Computed values

zinc blende Al0.83Sc0.17N with In on 8.33% of the cation sites, stress-free, one quasi-random Al36Sc8In4N48 cell by r2SCAN (remark: not checked against measurements) -> ΔE vs. wurtzite (B4) 63.3 meV per formula unit
layered hexagonal Ga0.75Sc0.25N alloyed with Gd (4.17% of the cation sublattice), flat layers imposed, stress-free, one quasi-random Ga34Sc12Gd2N48 cell by PBEsol (remark: not checked against measurements) -> ΔE vs. wurtzite (B4) 227.0 meV per formula unit
Y-doped rocksalt GaN with 16.7% of the cation sites substituted, stress-free, one quasi-random Ga40Y8N48 cell by r2SCAN+rVV10 (remark: this method missed its lab check) -> ΔE vs. wurtzite (B4) 622.7 meV per formula unit
layered hexagonal (held flat) GaN with Zn on 18.8% of the cation sites and compensating vacancies on 6.25% of the N sites, stress-free, one quasi-random Ga39Zn9N45 cell by r2SCAN+rVV10 (remark: not checked against measurements) -> ΔE vs. wurtzite (B4) 351.6 meV per formula unit
rock-salt AlN co-doped with 8.33 at.% Ca and 4.17 at.% Ta (cation basis), stress-free, one quasi-random Al42Ca4Ta2N48 cell by HSE06 on r2SCAN+rVV10 geometries (remark: the same calculation in r2SCAN+rVV10 missed its lab check) -> ΔE vs. wurtzite (B4) 314.4 meV per formula unit
AlN:Mg,Zr (25 and 25 cat%, respectively), layered hexagonal structure with the layers fixed flat, stress-free, one quasi-random Al24Mg12Zr12N48 cell by PBEsol (remark: not checked against measurements) -> ΔE vs. wurtzite (B4) 14.5 meV per formula unit
rock salt AlN with Lu on 4.17% of the cation sites, stress-free, one quasi-random Al46Lu2N48 cell by HSE06 on r2SCAN+rVV10 geometries (remark: the same calculation in r2SCAN+rVV10 missed its lab check) -> ΔE vs. wurtzite (B4) 305.9 meV per formula unit
Ga-doped rocksalt Al0.83Sc0.17N with 16.7% of the cation sites substituted, stress-free, one quasi-random Al32Sc8Ga8N48 cell by r2SCAN+rVV10 (remark: this method missed its lab check) -> ΔE vs. wurtzite (B4) 301.7 meV per formula unit
zinc blende GaN with Mg on 8.33% of the cation sites and Ti on 8.33% of the cation sites, stress-free, one quasi-random Ga40Mg4Ti4N48 cell by LDA (remark: not checked against measurements) -> ΔE vs. wurtzite (B4) 4.5 meV per formula unit
layered hexagonal AlN alloyed with Yb (8.33% of the cation sublattice), flat layers imposed, stress-free, one quasi-random Al44Yb4N48 cell by LDA (remark: not checked against measurements) -> ΔE vs. wurtzite (B4) 165.2 meV per formula unit
Ga-doped rocksalt Al0.67Sc0.33N with 50% of the cation sites substituted, stress-free, one quasi-random Ga24Sc16Al8N48 cell by LDA (remark: the same calculation in r2SCAN+rVV10 missed its lab check) -> ΔE vs. wurtzite (B4) 250.7 meV per formula unit
zinc blende AlN doped with 41.7% Lu on the cation sites, stress-free, one quasi-random Al28Lu20N48 cell by r2SCAN+rVV10 (remark: not checked against measurements) -> ΔE vs. wurtzite (B4) 103.1 meV per formula unit
rock salt Al0.67Sc0.33N with Si on 6.25% of the cation sites and compensating vacancies on 2.08% of the cation sites, stress-free, one quasi-random Al28Sc16Si3N48 cell by PBEsol (remark: the same calculation in r2SCAN+rVV10 missed its lab check) -> ΔE vs. wurtzite (B4) 52.7 meV per formula unit
Er-doped rocksalt GaN with 50% of the cation sites substituted, stress-free, one quasi-random Ga24Er24N48 cell by HSE06 on r2SCAN+rVV10 geometries (remark: the same calculation in r2SCAN+rVV10 missed its lab check) -> ΔE vs. wurtzite (B4) 287.6 meV per formula unit
Lu-doped rocksalt Al0.75Sc0.25N with 12.5% of the cation sites substituted, stress-free, one quasi-random Al30Sc12Lu6N48 cell by r2SCAN (remark: the same calculation in r2SCAN+rVV10 missed its lab check) -> ΔE vs. wurtzite (B4) 189.8 meV per formula unit
rock salt AlN with Sc on 16.7% of the cation sites, stress-free, one quasi-random Al40Sc8N48 cell by LDA (remark: the same calculation in r2SCAN+rVV10 missed its lab check) -> ΔE vs. wurtzite (B4) 116.3 meV per formula unit